Calculated properties

[SevenNet-0 (machine-learned potential)] As1 Br1 Hg2 (space group #160): GH = 4.97 GPa, polycrystalline Young's modulus (Hill) = 13.96 GPa, C11 = 47.25 GPa, C12 = 34.01 GPa, C13 = 10.55 GPa, C33 = 29.65 GPa
[PET-OMAD-S (machine-learned potential)] Li1 Ru1 Zn2 (space group #225): GH = 42.39 GPa, polycrystalline Young's modulus (Hill) = 113.8 GPa, C11 = 139.8 GPa, C12 = 111.0 GPa, C44 = 83.92 GPa, isotropic Poisson ratio (VRH) = 0.343